[PBEsol on HSE06 geometries] wurtzite GaN (space group P63mc), Cd on Ga's site next to Mn on Ga's site, charge 0, spin 3/2, about Cs symmetry, nucleus: Ga with 4 N at 1.89 to 2.01 Å, 3.24 Å from the atom with the most spin, mean of 2 alike (remark: the isotropic part lacks core polarization): A_iso(⁶⁹Ga) = 28.7 MHz, b(⁶⁹Ga) (axial hf term, A∥ = a + 2b) = 1.82 MHz
[r2SCAN on HSE06 geometries] beta-Ga2O3 (space group C2/m), H_i–Li_Ga center, charge +1, spin 1, on the Ga site with 4 O at a mean 1.84 Å, about Cs symmetry, nucleus: Ga with 4 O at 1.83 to 1.86 Å, 3.26 Å from the atom with the most spin, mean of 2 alike (remark: the isotropic part lacks core polarization; in a test radical the isotropic part was over 25% off the all-electron value): A_iso(⁶⁹Ga) = -12.8 MHz, b(⁶⁹Ga) (axial hf term, A∥ = a + 2b) = 0.35 MHz